Simulation summary

Crystal; Symmetry; Theory; Result
monoclinic KLaTi2O6; #12; PBEsol; computed smallest direct gap 3.507 eV
La2Ni2Sn; Immm; PBEsol+DMFT; "largest lasting moment of a d shell in the paramagnet 0.061 μB; largest instantaneous moment of a d shell 1.001 μB; mass enhancement of the quasiparticles 1.185"